We ran PBEsol on HSE06 geometries on the Se_O defect in alpha-quartz SiO2 (charge -1, spin 1/2, about C1 symmetry, nucleus: Se with 2 Si at 2.15 to 2.43 Å, part of the defect, 2.43 Å from the atom with the most spin) (remark: this charge is never the stable one; the isotropic part lacks core polarization; in a test radical the isotropic part was over 25% off the all-electron value) and found that its ⁷⁷Se isotropic hyperfine constant a_iso is 218 MHz and its uniaxial hyperfine parameter (A∥ − A_iso)/2 of selenium-77 is 113 MHz.